| Crystal | Space group | System | Functional | Result | experimental value |
|---|---|---|---|---|---|
| sodium gallium telluride NaGaTe2 | I4/mcm, No. 140 | (101) facet, d_slab = 15.5 Å | r2SCAN | IP 5.12 eV | - |
| magnesium monoxide (MgO) | F-43m, No. 216 | (110) facet, d_slab = 11.2 Å | LDA | calculated energy band gap 2.94 eV | bulk MgO (Fm-3m): band gap = 7.6 eV |
| SnGeSeTe | R3m, No. 160 | (11-20) facet, d_slab = 4.2 Å | HSE06@PBE | EA 3.67 eV | - |
| AgAlS2 | P3m1 | (11-20) surface, 15.7 Å film | PBE | calculated E_g^dir 1.587 eV | bulk AgAlS2 (chalcopyrite, I-42d): band gap = 3.13 eV |